DFT-r2SCAN predicts that orthorhombic Pmc2₁ MgZnO₂ with Ta at 1.3×10²¹ cm⁻³ on 6.25% of Zn sites (ordered alloy, periodic neutral dopants, undoped r2SCAN lattice parameters, site sym. m, w/o SOC) (remark: not checked against measurements; another form is close in energy, and other methods may prefer it; its carriers are neither clearly free nor bound) has a shift of the valence band edge on doping (aligned at the host's cores) of -0.056 eV, a spectral weight kept by the valence band edge of 79 % and a share of the valence band edge on Ta of 0.1 %.